Calculated properties

r2SCAN+rVV10 gives Tl2PdAs4Se8 [P-1] (temperature: 300) a phonon thermal conductivity along the c axis at 300 K from r2SCAN Boltzmann transport calculations of 0.24 W m⁻¹ K⁻¹.
r2SCAN+rVV10 predicts that tetragonal CuBe2BS4 [I-42m] has a total magnetic moment per atom of 0.00 μ_B/atom.
r2SCAN+rVV10 gives orthorhombic Cs2CdGeTe4 [Fddd] a crystallographic density Dx of 4.74 g/cm3, an energy relative to competing phases of 48 meV atom⁻¹ and an atomization energy per atom of 2.83 eV per atom.
r²SCAN gives cubic CaPt3S4 [Pm-3n] a volume of 18.2 Å3/atom.
linear response in r2SCAN predicts that tetragonal Mo2TcSi [P4_2/mmc] (spin-orbit: if heavy) has a λ of 0.58.
HSE gives rhombohedral BeInAsTe [R3m] a calculated Eg^dir of 0.60 eV.
As measured, Ir2Si (Pnma) has a density of 17.066 g/cm³ (X-ray). r²SCAN gives Ir2Si [Fm-3m] a crystallographic density Dx of 15.53 g/cm3, an energy relative to competing phases of 30 meV atom⁻¹, an atomization energy per atom of 6.82 eV per atom and a N(EF) of 0.79 per eV per atom.
HSE predicts that Na2(H2O2)(PF6)2 [P-1] has a calculated Eg^dir of 6.97 eV.
HSE predicts that GaAl2SI5 [P-1] has a calculated energy gap of 3.82 eV.
r²SCAN predicts that rhombohedral HfAl4C4 [R-3m] has a volume of 11.7 Å3/atom.
r²SCAN gives monoclinic BeB2O4 [P2_1/c] a crystallographic density Dx of 3.19 g/cm3, an energy relative to competing phases of 36 meV atom⁻¹ and an atomization energy per atom of 6.60 eV per atom.
HSE gives orthorhombic MgScCrS4 [Imma] a calculated energy gap of 2.52 eV.
r²SCAN predicts that the (131) surface of Ti6C5 [C2/m] has a surface energy γ of 1.99 J/m².
r²SCAN gives the (10-2) face of monoclinic La2YWO3N3 [P2_1] (remark: perhaps lowered by a distortion) a surface energy γ of 1.29 J/m².
r²SCAN gives the (103) surface of FeCoNi2 [P4/mmm] a work function Φ of 4.67 eV.
r²SCAN predicts that the (11-2) face of monoclinic Ba3Sr2Ge2N6 [C2/c] has a surface energy γ of 0.75 J/m².
r2SCAN+rVV10 predicts that rhombohedral Ba6O [R-3] has a compression modulus of 12 GPa.
r²SCAN predicts that hexagonal ThHg3 [P6_3/mmc] has a calculated energy gap of 0.00 eV.
r²SCAN gives MgNb2O6 [Pbcn] a compression modulus of 150 GPa.
HSE06 with spin-orbit coupling gives orthorhombic LiBiHgAl2Te3 [Pmm2] a difference between the minimum direct gap and the fundamental gap (HSE06+SOC) of 0.00 eV.
the bands' velocities (r2SCAN, with PBEsol's spin-orbit correction) gives orthorhombic Hf2TaBe2Ge2 [Immm] (spin-orbit: if heavy) a Drude plasma frequency calculated with r2SCAN of 3.59 eV.
HSE predicts that tetragonal Cs2Tl2PdSn2Te9 [P4/mbm] has a calculated energy gap of 1.32 eV.
r2SCAN, from the optical spectrum gives orthorhombic W3O7N [Amm2] a Drude plasma frequency of 3.17 eV.
HSE predicts that triclinic Sc10O6Se9 [P-1] has a calculated energy gap of 1.13 eV.